First-principles data

compound; symmetry; case; functional; remark; result
V2Ru3Ge2 (vanadium ruthenium germanide); R3m; (11-20) face, 4.1 Å thick; r²SCAN+SOC; -; DOS within ~0.2 eV of EF 0.740 states/eV per atom
intermetallic Ta3Sn; Pm-3n; bismuth at the tantalum position (BiTa), 1/24 substitution; HSE06; doubtful: it includes the strain energy of another functional's geometry; substitution energy 1.62 eV
Sr2YAgSe4 (strontium yttrium silver selenide); P2/m; -; r2SCAN; -; cell volume per atom 27.3 Å^3/atom
intermetallic Y3Zn9Al2; C2/m; neutral vacant zinc site (VZn) (8-fold site), supercell size: 28 atoms, reference: pure elements; PET-MAD-S 1.6 (machine-learned potential); -; E_form 1.57 eV
InGa2NAs2; Imm2; -; PBEsol; -; "DOS within ~0.4 eV of EF 0.103 states/eV per atom; shear modulus (VRH average) 40.07 GPa; isotropic Young's modulus in the Voigt–Reuss–Hill (VRH) scheme 103.7 GPa; VRH Poisson's ratio 0.294; empirically predicted hardness HV 6.051 GPa"
intermetallic TiNbNi2; Imma; -; PBEsol; -; cell volume per atom 13.6 Å^3/atom
Zr2TiZn3; P4/mmm; (101) surface, 9.2 Å film; PBEsol; -; surface energy 2.12 J/m2
intermetallic Ag2In3; P4/mbm; -; mBEEF; doubtful: it includes the strain energy of another functional's geometry; formation energy per atom 0.03 eV per atom
naquite (iron monosilicide); -; iridium at the silicon position (IrSi), doped with 25% iridium; r2SCAN; -; "net spin magnetic moment per cell 8.985 μ_B; largest atomic spin magnetic moment 2.360 μ_B"
MgSnIn4S8 (magnesium tin indium sulfide); R3m; mercury at the indium position (HgIn) (6-fold site), 1/8 substitution; PET-MAD-S 1.6 (machine-learned potential); -; substitution energy 1.27 eV
Ti2Ni3Si4 (titanium nickel silicide); Cmce; (1 1 0) face, 4.7 Å thick; BEEF-vdW; -; work function φ 4.88 eV
Ir2NiGe4 (iridium nickel germanide); -; (001) slab, around 11 Å in thickness, indices relative to the ordered structure's axes; HSE06; -; DOS within ~0.2 eV of EF 0.358 states/eV per atom
BeHgZn3Te5 (beryllium mercury zinc telluride); Imm2; -; N12; doubtful: it includes the strain energy of another functional's geometry; formation energy per atom -0.29 eV per atom
(0 0 1)-oriented ordered CaSe0.8Te0.2 surface; I4/m; 11.9 Å thick; PBEsol; -; VBM depth below vacuum 4.76 eV
Y4In2O; I4/mmm; neutral O vacancy, 35-atom cell; r2SCAN; -; "average outward displacement of the defect's nearest neighbors -0.004 angstrom; maximum host-atom displacement 0.128 angstrom"
SrB2MnO6; R-3; neutral vacant boron site (VB), simulation box of 40 atoms; PBEsol+SOC; -; "net spin magnetic moment per cell 8.996 μ_B; largest atomic spin magnetic moment 2.729 μ_B; largest single-atom μ_orb (magnitude) 0.025 μ_B"